BaIrAs (P213) by r²SCAN+rVV10 => crystal density 9.07 g/cm³, energy above the lowest-energy combination of other phases -18 meV atom⁻¹, cohesive energy per atom 5.21 eV per atom, DOS at EF 0.261 per eV per atom
LiGaF3 (P-1) by r2SCAN => crystal density 3.54 g/cm³, energy above the lowest-energy combination of other phases 27 meV atom⁻¹, cohesive energy per atom 4.22 eV per atom
Br₃CuI₃Li₅ (P31m) by r²SCAN+D4 => crystal density 3.59 g/cm³, energy above the lowest-energy combination of other phases 30 meV atom⁻¹
Cl₆In₂LiSc (Fm3̄m) by r²SCAN+rVV10 => crystal density 3.36 g/cm³, energy above the lowest-energy combination of other phases 5 meV atom⁻¹, cohesive energy per atom 3.74 eV per atom
Au₂Ca (P6/mmm) by r2SCAN => crystal density 10.64 g/cm³, energy above the lowest-energy combination of other phases 17 meV atom⁻¹, cohesive energy per atom 3.72 eV per atom, DOS at EF 0.31 per eV per atom
H₃Li₂Pd (R3̄m) by r2SCAN => crystal density 3.98 g/cm³, energy above the lowest-energy combination of other phases 81 meV atom⁻¹, cohesive energy per atom 2.71 eV per atom, DOS at EF 0.06 per eV per atom
Co₂O₆Te (P3̄1m) by r2SCAN => crystal density 6.77 g/cm³, energy above the lowest-energy combination of other phases 57 meV atom⁻¹, cohesive energy per atom 4.33 eV per atom
AgNa₂Sb (Cmcm) by r2SCAN => crystal density 4.36 g/cm³, energy above the lowest-energy combination of other phases -37 meV atom⁻¹
In₂MgPd₄Si (P4/mmm) by r2SCAN => crystal density 9.24 g/cm³, energy above the lowest-energy combination of other phases 74 meV atom⁻¹, cohesive energy per atom 4.03 eV per atom, DOS at EF 0.32 per eV per atom
MoPd3Cu2H (P4/mmm) by r2SCAN => crystal density 10.61 g/cm³, cohesive energy per atom 4.07 eV per atom, DOS at EF 0.452 per eV per atom
Pt₂Y (Fd3̄m) by PBEsol => crystal density 14.53 g/cm³, DOS at EF 0.51 per eV per atom
Ge₅Li₄O₁₂ (C2/c) by r2SCAN => crystal density 4.79 g/cm³, energy above the lowest-energy combination of other phases 5 meV atom⁻¹, cohesive energy per atom 4.84 eV per atom
GaIBr4Cl4 (C2) by rev-vdW-DF2 => crystal density 3.40 g/cm³
HgSO4 (Pmn21) by r2SCAN => crystal density 6.39 g/cm³, energy above the lowest-energy combination of other phases -65 meV atom⁻¹, cohesive energy per atom 3.60 eV per atom [lab value: density 6.47 g/cm³ (rhombic, 293 K)]
AlLiP₂Sr (P3m1) by r²SCAN+rVV10 => crystal density 2.94 g/cm³, energy above the lowest-energy combination of other phases 83 meV atom⁻¹, cohesive energy per atom 3.90 eV per atom
GeO2 (P-31m) by r²SCAN+rVV10 => crystal density 3.61 g/cm³, energy above the lowest-energy combination of other phases 186 meV atom⁻¹, cohesive energy per atom 4.97 eV per atom [lab value: GeO2 (phase not stated): density 4.25 g/cm³; GeO2 (tetragonal, P42/mnm): cohesive energy 4.9919 eV per atom (0 K)]
Cs₃GaO₆W (P1) by r2SCAN => crystal density 4.66 g/cm³, energy above the lowest-energy combination of other phases 50 meV atom⁻¹, cohesive energy per atom 4.91 eV per atom
BiBrPo (P3̄m1) by r²SCAN+rVV10 => crystal density 7.60 g/cm³, energy above the lowest-energy combination of other phases 24 meV atom⁻¹, cohesive energy per atom 2.63 eV per atom
Bi₂CsCuS₄ (Cmc2₁) by r²SCAN+rVV10 => crystal density 5.95 g/cm³, energy above the lowest-energy combination of other phases 2 meV atom⁻¹, cohesive energy per atom 3.44 eV per atom
ITe₄V (P1̄) by r²SCAN+D4 => crystal density 5.96 g/cm³, energy above the lowest-energy combination of other phases 104 meV atom⁻¹
K (P6₃/mmc) by r²SCAN+rVV10 => crystal density 0.87 g/cm³, cohesive energy per atom 0.92 eV per atom, DOS at EF 0.749 per eV per atom [lab value: K (Im-3m): density 860 kg/m³ (at STP), cohesive energy 0.934 eV per atom (0 K)]
BaF₆Ge (R3̄m) by r2SCAN => crystal density 4.85 g/cm³, energy above the lowest-energy combination of other phases -127 meV atom⁻¹, cohesive energy per atom 4.74 eV per atom [lab value: density 4.56 g/cm³]
AgRh(CO3)2 (P-31c) by r²SCAN+D4 => crystal density 5.06 g/cm³, energy above the lowest-energy combination of other phases -2 meV atom⁻¹
MnGe3Te4 (R3m) by r²SCAN+rVV10 => crystal density 6.21 g/cm³, energy above the lowest-energy combination of other phases 36 meV atom⁻¹, cohesive energy per atom 3.36 eV per atom
PdPtZn₆ (P4/mmm) by r2SCAN => crystal density 10.35 g/cm³, energy above the lowest-energy combination of other phases 2 meV atom⁻¹, cohesive energy per atom 2.73 eV per atom, DOS at EF 0.21 per eV per atom
GaGeSe (P6₃mc) by r²SCAN+rVV10 => crystal density 5.10 g/cm³, energy above the lowest-energy combination of other phases 8 meV atom⁻¹, cohesive energy per atom 3.71 eV per atom
CuGaTi (P6₃/mmc) by r²SCAN+rVV10 => crystal density 7.07 g/cm³, energy above the lowest-energy combination of other phases -23 meV atom⁻¹, cohesive energy per atom 4.42 eV per atom, DOS at EF 0.61 per eV per atom
C₂GaV₃ (P6₃/mmc) by r2SCAN => crystal density 6.31 g/cm³, energy above the lowest-energy combination of other phases -4 meV atom⁻¹, cohesive energy per atom 5.95 eV per atom, DOS at EF 0.57 per eV per atom
Au₂NbPd (Pmmn) by r2SCAN => crystal density 14.76 g/cm³, energy above the lowest-energy combination of other phases 37 meV atom⁻¹, cohesive energy per atom 4.54 eV per atom, DOS at EF 0.66 per eV per atom
BeK₂O₄Ti (P2₁) by r2SCAN => crystal density 2.96 g/cm³, cohesive energy per atom 5.39 eV per atom
KTaN2 (I-42d) by r2SCAN => crystal density 5.61 g/cm³, energy above the lowest-energy combination of other phases 7 meV atom⁻¹, cohesive energy per atom 5.71 eV per atom
Li₂Pd (I4/mcm) by r2SCAN => crystal density 4.05 g/cm³, energy above the lowest-energy combination of other phases 43 meV atom⁻¹, DOS at EF 0.25 per eV per atom